DFT results

TlPb2Cl6 [P4_2/mnm, No. 136] by r²SCAN+rVV10 => net magnetic moment μ 0.00 μ_B/atom
CH7N9 [P2_1/c, No. 14] by HSE06 => calculated direct gap Eg^dir 6.22 eV, calculated SOC-corrected band gap 6.22 eV
BaCaSn [Pnma] by r2SCAN => electron effective mass 0.31 m_0
Ce2Sc3Si4 [Pnma] by r2SCAN => N(EF) 0.94 per eV per atom
AuScTe2 [Amm2, No. 38] by r²SCAN+rVV10 => Te 5p orbital occupancy per atom 4.5, centroid of the occupied Te 5p PDOS (EF = 0) -2.98 eV
KSn2(PO4)3 [R-3c, No. 167] by r2SCAN => E_form -2.29 eV atom⁻¹
Sr6AsN2I3 [C2/m, No. 12] by r²SCAN+rVV10 => average Bader volume per Sr atom 20.0 Å3, average Bader volume per As atom 42.6 Å3, average Bader volume per N atom 24.6 Å3, average Bader volume per I atom 46.7 Å3
Sc6RhAu5 [Cmmm, No. 65] by r2SCAN (remark: metallic, and in good metals electrons carry most of the heat) => B/G ratio 3.09, longitudinal sound velocity 4.14 km s⁻¹, transverse wave speed cT 1.97 km s⁻¹, mean acoustic wave velocity 2.21 km s⁻¹, θ_Debye 247 K, κ_min 0.63 W m⁻¹ K⁻¹
Ag2CuInSe4 [I-42m, No. 121] by r2SCAN => EFG Vzz (Ag) 10.5 ×10²¹ V/m², Ag-site field-gradient asymmetry parameter 0.00, EFG Vzz (Cu) 0.03 ×10²¹ V/m², EFG Vzz (In) -10.2 ×10²¹ V/m², In-site field-gradient asymmetry parameter 0.00, magnitude of e²qQ/h at the In site 191 MHz
RbLiTiCl6 [P312, No. 149] by r²SCAN+rVV10 shifted to the HSE06 gap => ordinary index no at 589 nm (E ⊥ c) 1.88, index of refraction along c at a wavelength of 589 nm 1.86
C11H11NO4S [P-1, No. 2] by r²SCAN+rVV10 => C 2p orbital occupancy per atom 2.8, centroid of the occupied C 2p PDOS (E_VBM = 0) -5.08 eV, H 1s orbital occupancy per atom 0.6, centroid of the occupied H 1s PDOS (E_VBM = 0) -5.53 eV, O 2p orbital occupancy per atom 4.7, centroid of the occupied O 2p PDOS (E_VBM = 0) -4.02 eV
PuOF2 [C2/c, No. 15] by r2SCAN => energy above hull (E_hull) 86 meV atom⁻¹, E_coh per atom 5.65 eV atom⁻¹, calculated density 7.65 g/cm³, heat of formation with spin-orbit effects included -3.725 eV atom⁻¹